First-principles data

r2SCAN+rVV10 run on GeSc2Se [#166] finished: cell volume per atom = 20.7 Å3/atom
r²SCAN run on ordered Hf0.5Zr0.5Mn2 [#186] finished: cell volume per atom = 16.2 Å3/atom
r²SCAN run on CuS7SiY3 [#173] finished: crystallographic density Dx = 4.01 g/cm³, energy above the convex hull of competing phases = -30 meV atom⁻¹, cohesive energy per atom = 5.23 eV atom⁻¹; vs experiment: density = 4.069 g/cm³ (hexagonal, X-ray density)
r2SCAN+U+rVV10 run on LuO4W [#13] finished: cell volume per atom = 11.7 Å3/atom